Calculated properties

At the r²SCAN level, SrAu9Zn3 (C2/m) shows a net magnetization of 0.00 μB/atom.
According to r²SCAN, monoclinic Cl8 In2 Mn3 (C2/m) has a mass density of 3.08 g/cm^3, a signed distance to the hull of all other phases (positive above) of 21 meV per atom and a cohesive energy (E<sub>coh</sub>) of 3.32 eV/atom.
According to GGA-PBEsol, orthorhombic Ge1 La4 Te3 (Cmmm) has a bulk modulus K of 60 GPa.
At the r²SCAN level, tetragonal Ru4 Sc1 Sn3 (I4/mmm) shows a bulk modulus K of 193 GPa.
According to r²SCAN, trigonal C3 Ti1 V2 (P-3m1) has a shear modulus μ of 218 GPa and a tensile modulus of 527 GPa.
According to r²SCAN, the (001) face of orthorhombic Co1 Fe14 Si1 (Cmmm) has a specific surface energy of 2.38 J/m².
At the HSE level, monoclinic Li2 Mn1 O4 Sn1 (Pc) shows a calculated E<sub>g</sub>^dir of 2.52 eV and a calculated energy gap including spin-orbit interaction of 2.52 eV.
At the r2SCAN+U level, orthorhombic Li1 Ni1 O4 P1 (Cmcm) shows a formation energy of -2.26 eV/atom.
According to r²SCAN, the (0001) face of rhombohedral Ho3 S2 (R-3m) has a workfunction of 3.67 eV.
According to HSE, monoclinic Bi1 O5 Pb1 V1 (C2/m) has a calculated band-gap energy of 3.70 eV.
At the strained cells' stresses (r2SCAN+D4) level, orthorhombic Au1 Sb1 Se1 (Pca2<sub>1</sub>) shows a longitudinal elastic stiffness given to AMSET of 55 GPa.
Experimentally, Cu7S4 (Pnma) has a density of 5.68 g/cm³ (anilite, calculated from X-ray cell). At the r²SCAN level, Cu7S4 (Pnma) shows a mass density of 5.70 g/cm^3, a signed distance to the hull of all other phases (positive above) of 6 meV per atom, a cohesive energy (E<sub>coh</sub>) of 3.79 eV/atom and a DOS at the Fermi level of 0.39 per eV per atom.
At the a calculation of effective masses (r2SCAN on HSE06's structure, without spin-orbit coupling) level, RbInBr4 (Pnna) shows a separation ΔE between the top valence band and the next lower band at the hole band edge of 0.08 eV.
According to r²SCAN, the (211) face of tetragonal O6 Sc2 U1 (P4<sub>2</sub>/mnm) has a specific surface energy of 1.12 J/m².
According to r²SCAN, the (111) face of orthorhombic In1 Lu1 O3 (Ibca) has a specific surface energy of 1.05 J/m².
According to HSE, tetragonal Al1 Cu2 In1 Se4 (I-4) has a calculated E<sub>g</sub>^dir of 1.48 eV and a calculated energy gap including spin-orbit interaction of 1.40 eV.